2H-aluminum nitride, Li_{Al}-V_{N} associate, charge +2, spin 1/2, about Cs symmetry, nucleus: Al with 4 N at 1.87 to 1.88 Å, 1.88 Å from the atom with the most spin
functional: r2SCAN on HSE06 geometries
quadrupole coupling eQVzz/h of ²⁷Al: -2.07 MHz
net spin on the atom (in its Voronoi cell): -0.001 electrons